formula; case; functional; remark; result
monolayer of MoS2; one impact of a neutral 25 eV Ne atom, incident along the normal, aimed at a point 0.1 Å from the highest Mo atom, on a line that passes 1.77 Å from S at the top and 1.80 Å from S at the top, slab at 0 K, depths below the host's highest atom, negative above it; r²SCAN molecular dynamics; one trajectory, not a mean; "instantaneous projectile kinetic energy (t = 32.2 fs) 5.72 eV; instantaneous projectile kinetic energy (t = 40.3 fs) 7.62 eV; instantaneous projectile kinetic energy (t = 47.9 fs) 8.06 eV; instantaneous projectile kinetic energy (t = 55.2 fs) 8.15 eV"
clean TiN(100) surface; one impact of a neutral 50 eV Ar atom, incident at 75° from the normal, on a line that passes 1.63 Å from N at the top and 1.45 Å from Ti 0.2 Å below the top, slab at 0 K, depths below the host's highest atom, negative above it; r²SCAN molecular dynamics; one trajectory, not a mean; "instantaneous projectile kinetic energy (t = 26 fs) 49.78 eV; instantaneous projectile kinetic energy (t = 30.2 fs) 49.72 eV; instantaneous projectile kinetic energy (t = 59.7 fs) 45.66 eV; instantaneous projectile kinetic energy (t = 60.5 fs) 45.38 eV; instantaneous projectile kinetic energy (t = 86.1 fs) 44.54 eV; instantaneous projectile kinetic energy (t = 121.4 fs) 45.51 eV"
clean (0001)-oriented ruthenium surface; one impact of a neutral 25 eV O atom, at normal incidence, aiming point 0.1 Å from the highest Ru atom, line of incidence 0.10 Å from surface Ru and 1.48 Å from Ru at a depth of 2.0 Å, substrate at 0 K, depths relative to the highest substrate atom, positive into the substrate; r²SCAN molecular dynamics; "the pseudopotentials make the closest collision's repulsion too high; one trajectory, not a mean"; "instantaneous projectile kinetic energy (t = 0.5 fs) 24.78 eV; instantaneous projectile kinetic energy (t = 4.1 fs) 26.65 eV; instantaneous projectile kinetic energy (t = 7.6 fs) 29.02 eV; instantaneous projectile kinetic energy (t = 11.9 fs) 4.26 eV; instantaneous projectile kinetic energy (t = 12.5 fs) 0.50 eV; instantaneous projectile kinetic energy (t = 17.8 fs) 17.31 eV"
rearranged form of amorphous Si3N4 with F and NH; one impact of a neutral 25 eV H atom, incident along the normal, on a line that passes 1.77 Å from H 0.7 Å above the top and 1.30 Å from N at the top, slab at 0 K, depths below the host's highest atom, negative above it; r²SCAN molecular dynamics; "the total energy wasn't well conserved; one trajectory, not a mean; a learned potential made the glass"; "instantaneous projectile kinetic energy (t = 0.1 fs) 25.02 eV; instantaneous projectile kinetic energy (t = 1 fs) 25.01 eV; instantaneous projectile kinetic energy (t = 2 fs) 24.94 eV; instantaneous projectile kinetic energy (t = 2.9 fs) 24.52 eV; instantaneous projectile kinetic energy (t = 3.8 fs) 23.45 eV; instantaneous projectile kinetic energy (t = 4.8 fs) 20.42 eV"
fluorinated monoclinic HfO2 ((-111) face) with 18.3 F per nm², after substitution of 2 F for O at 4.6 per nm²; one impact of a neutral 25 eV Ar atom, normal incidence (θ = 0°), target point 0.1 Å from the highest Hf atom, passing 1.35 Å from F 1.2 Å above the top and 1.67 Å from F 1.0 Å above the top, slab held at 0 K, at F_max on the projectile; r²SCAN molecular dynamics; "the total energy wasn't well conserved; one trajectory, not a mean"; projectile kinetic energy 1.28 eV
mixed H/F-terminated Si(111) obtained by exchanging 5.2 H per nm² for F on the fully H-capped top Si atoms; one impact of a neutral 50 eV Ar atom, normal incidence, aimed 0.1 Å from the highest Si atom, on a line passing 0.10 Å from an H 1.5 Å above the top and 0.10 Å from an Si at the top, slab at 0 K, depths below the host's highest atom, negative above it; r²SCAN molecular dynamics; one trajectory, not a mean; "instantaneous projectile kinetic energy (t = 23.8 fs) 21.78 eV; instantaneous projectile kinetic energy (t = 31.4 fs) 7.51 eV; instantaneous projectile kinetic energy (t = 107 fs) 0.40 eV; instantaneous projectile kinetic energy (t = 224 fs) 0.88 eV; instantaneous projectile kinetic energy (t = 290 fs) 2.14 eV; instantaneous projectile kinetic energy (t = 345.5 fs) 2.33 eV"
single free-standing layer of hexagonal BN; one impact of a neutral 5 eV H atom, impinging along the normal, aimed 0.1 Å from the highest B, with the line 0.10 Å from an B atom and 1.38 Å from an N atom at the top, surface at 0 K, depths below the host's highest atom (above it negative); r²SCAN molecular dynamics; one trajectory, not a mean; "instantaneous projectile kinetic energy (t = 12.7 fs) 4.24 eV; instantaneous projectile kinetic energy (t = 14.9 fs) 4.31 eV"
(0001) surface of α-quartz SiO2 with 9.7 geminal silanols per nm², after 6.3 OH/nm² have been substituted by Cl; one impact of a neutral 50 eV Ar atom, θ = 0°, aim point 0.1 Å from the topmost Si atom, impact parameters 1.97 Å to Cl at 2.7 Å above the top and 1.32 Å to H at 1.7 Å above the top, T = 0 K, depth positive below the host's topmost atom and negative above; r²SCAN molecular dynamics; "the total energy wasn't well conserved; one trajectory, not a mean"; "instantaneous projectile kinetic energy (t = 26.5 fs) 45.39 eV; instantaneous projectile kinetic energy (t = 30.9 fs) 40.80 eV; instantaneous projectile kinetic energy (t = 39.8 fs) 12.42 eV; instantaneous projectile kinetic energy (t = 87.7 fs) 0.25 eV; instantaneous projectile kinetic energy (t = 209 fs) 0.36 eV; instantaneous projectile kinetic energy (t = 331 fs) 0.40 eV"